Computed values

With r2SCAN+rVV10, we obtain for Fr2KPuBr6 (Fm-3m) a CBM effective mass of 41.00 m₀.